Simulation summary

At the r2SCAN level, AuIrCa$_2$N (space group P4/mmm, tetragonal) shows a luminous transmittance of a 10 nm thick film of 34 %.
According to r2SCAN+rVV10, Zr$_2$KSe$_6$ (space group Immm, orthorhombic) has a luminous transmittance of a 10 nm thick film of 54 %.
At the r2SCAN level, CuPt$_2$SrSi$_2$ (space group P$\bar{3}$m1, trigonal) shows a luminous transmittance of a 10 nm thick film of 39 %.
According to r2SCAN+rVV10, Ag$_2$Te$_3$ (space group Immm, orthorhombic) has a luminous transmittance of a 10 nm thick film of 49 %.
At the r2SCAN+rVV10 level, BiAu$_2$Sr$_2$ (space group P4/mbm, tetragonal) shows a luminous transmittance of a 10 nm thick film of 41 %.
According to r2SCAN+rVV10, Bi$_2$Mg (space group P4/nmm, tetragonal) has a luminous transmittance of a 10 nm thick film of 27 %.
According to r2SCAN, PtSrAs (space group P$\bar{6}$m2, hexagonal) has a luminous transmittance of a 10 nm thick film of 50 %.
At the r2SCAN level, PtBaP (space group P$\bar{6}$m2, hexagonal) shows a luminous transmittance of a 10 nm thick film of 46 %.
At the r2SCAN level, YIrH3 (space group Cmcm) shows a luminous transmittance of a 10 nm thick film of 49 %.
At the r2SCAN+rVV10 level, Sr2Ag4BiSb3 (space group P-4m2) shows a luminous transmittance of a 10 nm thick film of 38 %.
According to r2SCAN+rVV10, LaSe$_3$ (space group Cmcm, orthorhombic) has a luminous transmittance of a 10 nm thick film of 60 %.
At the r2SCAN level, BaAu2Ga (space group Pmmn) shows a luminous transmittance of a 10 nm thick film of 34 %.
According to r2SCAN, Li2PtP (space group R3m) has a luminous transmittance of a 10 nm thick film of 49 %.
According to r2SCAN+rVV10, tetragonal RbCsPo₄ (space group No. 123) has a luminous transmittance of a 10 nm thick film of 67 %.
At the r2SCAN+rVV10 level, MgSb (space group Pnma, orthorhombic) shows a luminous transmittance of a 10 nm thick film of 48 %.
According to r2SCAN, Pd$_2$CaAs$_2$ (space group I4/mmm, tetragonal) has a luminous transmittance of a 10 nm thick film of 38 %.
At the r2SCAN level, Sr2PtGeN (space group P21/m) shows a luminous transmittance of a 10 nm thick film of 64 %.
At the r2SCAN level, Y4SnC2Bi (space group P-6m2) shows a luminous transmittance of a 10 nm thick film of 33 %.
At the r2SCAN+rVV10 level, BiSr (space group P6$_3$/mmc, hexagonal) shows a luminous transmittance of a 10 nm thick film of 54 %.
At the r2SCAN level, CuCa$_2$Ge$_3$ (space group P6/mmm, hexagonal) shows a luminous transmittance of a 10 nm thick film of 36 %.
According to r2SCAN, IrSrGe (space group P6$_3$/mmc, hexagonal) has a luminous transmittance of a 10 nm thick film of 31 %.
According to r2SCAN+rVV10, AgTe$_2$S (space group Cm, monoclinic) has a luminous transmittance of a 10 nm thick film of 19 %.
At the r2SCAN level, Pt$_3$Ba (space group R$\bar{3}$m, rhombohedral) shows a luminous transmittance of a 10 nm thick film of 36 %.
According to r2SCAN+rVV10, IrSr$_2$N (space group I$\bar{4}$2d, tetragonal) has a luminous transmittance of a 10 nm thick film of 47 %.